DFT results

- magnesium cadmium mercury sulfide (Mg2Cd3HgS6) (space group Cm, no. 8): HSE06 calculated largest gap near E_F 2.370 eV, calculated gap between the highest occupied and lowest unoccupied levels 2.370 eV
- Hf2PtSe4Te2, Bi substituting for Te (next to 2 Hf and 1 Pt) in a sheet, 1 in 10: r2SCAN (remark: doubtful) vacuum work function 4.75 eV
- LaNi3Cu2 (space group P6/mmm), Mn substituting for Cu, 1 in 12: r2SCAN unit-cell edge length a 5.064 Å, cell parameter along the c axis 3.932 Å, mean distance between the dopant and its 6 nearest neighbours 2.460 Å, volumetric strain based on volume per atom 0.716 %
- (001)-oriented magnesium sulfide surface (space group P42/mnm, no. 136), 10.2-Å-thick slab: r2SCAN E_surf 0.71 J/m²
- zirconium platinum germanide (Zr2PtGe2) (space group P4/mbm, no. 127), (100) facet, 9.8-Å-thick slab: HSE06 vacuum work function 3.50 eV
- Nb-Mo compound Nb10Mo (space group C2/m, no. 12), (001) facet, 18.5-Å-thick slab: PBEsol DOS within ~0.2 eV of E_F 1.255 states/eV per atom
- Ti-Au-Al compound Ti3AuAl2 (space group P4/mmm, no. 123), H_i× center, cell size N_atoms = 24: WC DOS within ~0.4 eV of E_F 0.870 states/eV per atom
- scandium manganese fluoride (ScMnF5) (space group C2/c, no. 15), F_i× center, 28-atom simulation cell, with respect to the elemental phases: r2SCAN+rVV10 ΔE_f -3.25 eV
- modified-fluorite ruthenium dioxide, Be_Ru center, sublattice concentration 1/8: OFR2 DOS within ~0.4 eV of E_F 0.539 states/eV per atom
- Sr-Pt-Pd-Ga compound Sr2Pt4PdGa3 (space group P-4m2, no. 115): PBEsol DOS within ~0.4 eV of E_F 0.419 states/eV per atom
- (11-20)-oriented In5P4As surface (space group R-3m, no. 166), 7.7-Å-thick slab: PBEsol E_surf 0.68 J/m²
- TaPt (space group P4/mmm), (101) surface, 9.2 Å film: LDA vacuum work function 5.13 eV
- (11-20)-oriented CsHSe surface (space group R3m, no. 160), 8.4-Å-thick slab: PBEsol calculated E_g^dir 2.583 eV
- B2 IrAl (space group Pm-3m): rSCAN DOS within ~0.4 eV of E_F 0.340 states/eV per atom
- Sc-Mn-Cd compound Sc2Mn3Cd4 (space group Fmmm, no. 69): SevenNet-0 (machine-learned potential) (remark: doubtful: it relaxed to a cell whose proportions differ from the given one's by over 8%) formation energy per atom -0.07 eV atom⁻¹
- BaRh4Sn6 (space group I-42m): PET-OMAD-S (machine-learned potential) formation energy per atom -0.58 eV atom⁻¹
- Ba-Pd-Au compound BaPd2Au (space group R-3m, no. 166), (10-10) facet, 4.0-Å-thick slab: HSE06 DOS within ~0.2 eV of E_F 0.330 states/eV per atom
- zirconium titanium nitride (Zr2TiN2) (space group C2/m, no. 12), Ti_Zr× center (4-fold site), cell size N_atoms = 30: r2SCAN average outward relaxation of the first-neighbor shell around the defect -0.061 Å, largest atomic shift in the host crystal 0.073 Å
- SbS2, Te_S center (next to 1 Sb) in a sheet, sublattice concentration 1/20: r2SCAN+D4 substitutional energy 0.69 eV
- palladium nickel sulfide (PdNi2S4) (space group I41/amd, no. 141): PBEsol DOS within ~0.4 eV of E_F 0.554 states/eV per atom
- Ag3AsO4 (space group P-43n), W substituting for As, 1 in 4: HSE06 DOS within ~0.4 eV of E_F 0.049 states/eV per atom
- Hf2Ta2Se7Te (space group Pm), neutral Ta interstitial, 24-atom cell: LDA DOS within ~0.4 eV of E_F 0.384 states/eV per atom
- Sr-Ag-In compound SrAg2In5 (space group Immm, no. 71), (010) facet, 12.2-Å-thick slab: PBEsol E_surf 0.74 J/m²
- PtS2Cl2 (space group C2/m, no. 12), two-dimensional crystal, 3L: GW (G0W0 from r2SCAN) calculated E_g^dir 1.853 eV